Computed values

alpha-Ga₂O₃, H interstitial defect, q = +1 | DFT (r2SCAN) | H–Ga distance to the 2nd nearest Ga atom 2.20 Å | k_stretch(H–Ga) for the 2nd closest Ga atom to H 3.2 eV/Å² | H–O distance (3rd nearest O atom) 2.28 Å | H–O stretching force constant for the 3rd nearest O atom -0.4 eV/Å² | H–Ga distance (3rd nearest Ga atom) 2.37 Å | H–Ga stretching force constant for the 3rd nearest Ga atom 2.0 eV/Å²